First-principles data

rhombohedral BaZn₂V₂O₈ (space group R3̄) by r²SCAN -> O 2p orbital occupancy per atom 5.0, centre of gravity of the occupied O 2p states with respect to the top of the valence band -2.40 eV
monoclinic Cu(HSeO₃)₂·2H₂O (space group P2₁/c) by r2SCAN+U+rVV10 -> O 2p orbital occupancy per atom 4.9, centre of gravity of the occupied O 2p states with respect to the top of the valence band -3.57 eV
TaRuRhPd (space group Pmmm) by r²SCAN -> Ta 5d orbital occupancy per atom 3.7, E_F-referenced center of mass of the occupied Ta 5d partial DOS -3.22 eV, Ru 4d orbital occupancy per atom 7.3, E_F-referenced center of mass of the occupied Ru 4d partial DOS -2.53 eV, Rh 4d orbital occupancy per atom 8.2, E_F-referenced center of mass of the occupied Rh 4d partial DOS -3.03 eV
rhombohedral RbCr(CO₃)₂ (space group R3̄) by r2SCAN+U -> O 2p orbital occupancy per atom 4.8, centre of gravity of the occupied O 2p states with respect to the top of the valence band -3.61 eV
monoclinic La₂Pt₂Zn₃ (space group C2/m) by r²SCAN -> La 5d orbital occupancy per atom 2.5, E_F-referenced center of mass of the occupied La 5d partial DOS -2.58 eV, La 4f orbital occupancy per atom 0.2, E_F-referenced center of mass of the occupied La 4f partial DOS -2.12 eV, Pt 5d orbital occupancy per atom 9.1, E_F-referenced center of mass of the occupied Pt 5d partial DOS -3.57 eV
Ru5CuGa6 (space group Immm) by r²SCAN -> Ga 4p orbital occupancy per atom 2.0, E_F-referenced center of mass of the occupied Ga 4p partial DOS -4.14 eV
orthorhombic CsRb₂InSb₂ (space group Ibam) by r2SCAN+rVV10 -> In 5p orbital occupancy per atom 1.9, Sb 5s orbital occupancy per atom 1.7, centre of gravity of the occupied Sb 5s states with respect to the top of the valence band -8.05 eV, Sb 5p orbital occupancy per atom 4.2, centre of gravity of the occupied Sb 5p states with respect to the top of the valence band -1.03 eV
Sc4Ru3Pt (space group R-3m) by r²SCAN -> Sc 3d orbital occupancy per atom 1.8, E_F-referenced center of mass of the occupied Sc 3d partial DOS -2.01 eV, Ru 4d orbital occupancy per atom 7.6, E_F-referenced center of mass of the occupied Ru 4d partial DOS -1.72 eV, Pt 5d orbital occupancy per atom 8.9, E_F-referenced center of mass of the occupied Pt 5d partial DOS -3.78 eV
tetragonal NiPtTeO₆ (space group P4₂nm) by r2SCAN+U -> Ni 3d orbital occupancy per atom 8.2, centre of gravity of the occupied Ni 3d states with respect to the top of the valence band -2.76 eV, Pt 5d orbital occupancy per atom 7.6, centre of gravity of the occupied Pt 5d states with respect to the top of the valence band -3.83 eV, Te 5s orbital occupancy per atom 0.8, centre of gravity of the occupied Te 5s states with respect to the top of the valence band -10.74 eV
monoclinic Ag₅As (space group Cm) by r²SCAN -> Ag 4d orbital occupancy per atom 9.9, E_F-referenced center of mass of the occupied Ag 4d partial DOS -4.87 eV, As 4s orbital occupancy per atom 1.9, E_F-referenced center of mass of the occupied As 4s partial DOS -10.73 eV, As 4p orbital occupancy per atom 3.8, E_F-referenced center of mass of the occupied As 4p partial DOS -3.58 eV
HfTi6Sn4 (space group R-3m) by r²SCAN -> Hf 5d orbital occupancy per atom 3.1, E_F-referenced center of mass of the occupied Hf 5d partial DOS -1.90 eV, Ti 3d orbital occupancy per atom 2.9, E_F-referenced center of mass of the occupied Ti 3d partial DOS -1.50 eV, Sn 5s orbital occupancy per atom 1.4, E_F-referenced center of mass of the occupied Sn 5s partial DOS -8.06 eV
TlCeCuSe3 (space group Cmcm) by r2SCAN+rVV10 -> Cu 3d orbital occupancy per atom 9.7, centre of gravity of the occupied Cu 3d states with respect to the top of the valence band -1.97 eV, Se 4p orbital occupancy per atom 4.5, centre of gravity of the occupied Se 4p states with respect to the top of the valence band -2.33 eV